Computed values

We ran HSE06 hybrid DFT on LuSc2N3 [P-3m1] and found that its calculated E_g is 0.84 eV.

We ran HSE06 hybrid DFT on C7H12N2O3 [P-1] and found that its calculated E_g is 5.66 eV.

When Eu2IrH5 [I4mm] is calculated with HSE06 hybrid DFT, the calculated E_g is 0.89 eV.

When Cs2PbUS4 [P2/m] is calculated with HSE06 hybrid DFT, the calculated E_g is 2.42 eV.